{"formula": "GeSi5", "sg": "P3m1", "case": "-0.75% biaxial strain in the (0001) plane", "xc": "DFT-r2SCAN", "out-of-plane strain ε⊥ for the (0001) orientation [%]": 0.293}